Calculated properties

formula	space group	system	theory	remark	result
CoFe$_2$MnNi	Fmm2	-	HSE12s	-	theoretical band gap 0.00 eV
Pb3Mn5S8	P3m1	-	DFT-r2SCAN	not the ground state	formation energy -0.81 eV per atom
HfTi2PdNi3P4	Pm	-	rev-vdW-DF2	-	density of states within about 0.4 eV of the Fermi level 0.381 states/eV per atom
CuRbSe	P6$_3$/mmc	-	TASK	-	electron effective mass 0.17 electron masses
bismuth tellurium chloride	-	2D form	DFT-PBEsol	-	mean in-plane Young's modulus of the sheet 28.95 N/m
Ni5In2	Cccm	+1.5% biaxial strain in the (001) plane	r2SCAN+rVV10	-	volume 13.3 Å³ per atom
AsIn$_5$N$_3$P	R3m	-	DFT-PBEsol	-	formation energy 0.08 eV per atom
Pb$_4$Si$_3$Sn$_3$	Imm2	-	DFT-PBEsol	-	density of states within about 0.2 eV of the Fermi level 0.216 states/eV per atom